Compound & Case & Theory & ⁶⁹Ga quadrupolar coupling constant CQ [MHz] & Asymmetry parameter η & Local spin population from Voronoi analysis [electrons] & Atomic s spin population ρs (PAW sphere) [electrons] & PAW-sphere p spin population of the atom [electrons] & Integrated d spin density inside the atomic PAW sphere [electrons] \\
\hline
wurtzite GaN & Sr on the Ga site, charge 0, spin 1/2, about Cs symmetry, nucleus: Ga with 4 N at 1.92 to 1.96 Å, 1.96 Å from the atom with the most spin, mean of 2 alike & hybrid DFT (HSE06) & 22.0 & 0.50 & -0.008 & -0.005 & -0.012 & 0.006 \\